Simulation summary

compound & space group & case & method & theoretical band gap [eV] \\
\hline
ordered Ga0.5Al0.5As & P3m1, no. 156 & cell parameters taken from GaAlP2 & DFT-LDA & 1.17 \\
GaAl5P6 & Pmm2, no. 25 & cell parameters taken from GaAl5As6 & PBE0 & 3.13 \\